Crystal, Space group, Case, Method, Remark, Surface energy [J/m²], experimental value
Ca3Cu2Al7(11-26) slab, R-3m, -, r2SCAN meta-GGA, -, 1.08, -
Pt6ZnIn, P4/mmm, (113) surface, r2SCAN meta-GGA, -, 1.57, -
K, Im-3m, (110) surface, r2SCAN meta-GGA, -, 0.12, "K (bcc, Im-3m): mean surface energy 0.149 J/m²"
Ag2In3, P-3m1, (10-10) surface, r2SCAN meta-GGA, perhaps lowered by a distortion, 0.50, -
TbMnO4(310) slab, I41/amd, -, r²SCAN+U, -, 0.77, -
UPd5Al2(001) slab, I4/mmm, -, r2SCAN meta-GGA, -, 1.64, -
Mn5Fe5Ga2(20-1) slab, C2/m, -, r2SCAN meta-GGA, -, 1.83, -
Zr3ZnN, Cmcm, (001) surface, DFT (PBEsol), -, 2.02, -
BiInS2(010) slab, P21/m, -, r2SCAN meta-GGA, -, 0.16, -
CaPd4P3(113) slab, P4/mmm, -, r2SCAN meta-GGA, -, 0.87, -
Hf2In(312) slab, I4/mcm, -, r²SCAN+rVV10, -, 1.81, -
hexagonal WC(11-20) slab, P-6m2, -, r2SCAN meta-GGA, -, 4.04, WC (P-6m2): mean surface energy 2.8 J/m²
Na3Ge3Mo2O12(110) slab, Ia-3d, -, r2SCAN meta-GGA, -, 0.49, -
BaAlBO4(201) slab, C2, -, r2SCAN meta-GGA, -, 0.87, -
PbTi2O6(20-1) slab, C2/m, -, r2SCAN meta-GGA, -, 0.94, -
Ca3Ag3Ga8(123) slab, Immm, -, r2SCAN meta-GGA, -, 0.93, -
YTaRu2(311) slab, Fm-3m, -, r2SCAN meta-GGA, -, 2.20, -
CoGa4Al(211) slab, I4/mcm, no spin, r2SCAN meta-GGA, -, 1.06, -
Gd2Tl3Sn3(112) slab, Pmmm, -, r2SCAN meta-GGA, -, 0.51, -
Rh2VSn(112) slab, I4/mmm, -, r2SCAN meta-GGA, -, 1.53, -
wurtzite-derived ZnTiN2(210) slab, -, -, r2SCAN meta-GGA, may be polar, 1.86, -
YNiZn(101) slab, Pnma, no spin, r2SCAN meta-GGA, -, 1.29, -
MgNiIr(103) slab, Imma, -, r2SCAN meta-GGA, -, 1.95, -
Hf4AlN2(011) slab, Cmcm, -, r2SCAN meta-GGA, -, 2.07, -
Cu2ZnSnTe3Se(001) slab, Cm, -, r²SCAN+rVV10, -, 0.46, -
La2Pt3Si(0001) slab, R-3m, -, r2SCAN meta-GGA, -, 1.05, -
Nb3Te4(11-20) slab, P63/m, -, r²SCAN+rVV10, -, 0.80, -
CoIr(101) slab, I41/amd, -, r2SCAN meta-GGA, -, 2.47, -
Zr2Zn3Al(02-21) slab, R-3m, -, r2SCAN meta-GGA, -, 1.76, -
LiNi6Ga6(11-22) slab, P6/mmm, no spin, r2SCAN meta-GGA, -, 1.60, -
LaYbSe3(011) slab, Cmcm, -, r²SCAN+rVV10, -, 0.69, -
In5As3S3(101) slab, Cm, -, r²SCAN+rVV10, -, 0.67, -